DFT results

When H diffusion along the Σ13 symmetric tilt grain boundary of bcc Mo with boundary plane (431) and tilt axis [-111] is calculated with PBEsol (remark: the same calculation in r2SCAN missed its lab check), the migration barrier of the interstitial H (along [-111]) is 0.24 eV and the migration barrier of the interstitial H (along [2-57]) is 0.87 eV.